Computed values

a-Al2O3 with OH coverage of 7.2 nm⁻², surface O atom (bonded to 2 Al; 2.2 Å below the adsorbate-free surface's top heavy atom) beside reacted MoF6 (split into F5MoO (with O from the slab, with no bond to the surface) and F (on Al)), adsorbate coverage of 0.90 per nm² / HSE06 ΔSCF on r2SCAN+rVV10 geometries (remark: its lab check passed, but had no case like this; one small patch, and a learned potential made the glass; the surface is metastable, as it has a lower form; includes a rearrangement of the slab; other products may be lower) / binding energy E_b of the oxygen 1s level with respect to the vacuum level of the surface without adsorbates (calibrated to one measured line): 535.42 eV / ΔE_B(O 1s) relative to the substrate line: -0.57 eV
Σ7 (321)[-111] symmetric tilt grain boundary in fcc Au / PBEsol (remark: not checked against measurements) / work of separation per unit area: 1.93 J/m^2
SiCl4 on W(110) with one threefold-hollow O per two surface W atoms in a (2×1) arrangement, molecular adsorbate, areal density 0.88 nm⁻² / rev-vdW-DF2 (remark: not checked against measurements; at best metastable, as a reacted form is lower in r2SCAN+rVV10) / ΔE_ads (negative means binding): -0.42 eV
Si(100)-(2×1):H with H–Si–Si–H dimers, C atom (in C3H8N; bonded to 2 H, N and C) of the adsorbed product of the step Si-H* + Hf(NEtMe)4 → Si-NEtMe* + HfH(NEtMe)3, adsorbate coverage of 0.85 per nm² / r2SCAN on r2SCAN+rVV10 geometries (remark: the product may have lower forms) / C Bader charge (ground state): 0.37 e / QTAIM charge of C in the presence of the core hole, including the hole's charge: -0.75 e / ΔN_Bader of the adsorbate (core-hole state minus ground state, overestimates charge transfer): 0.18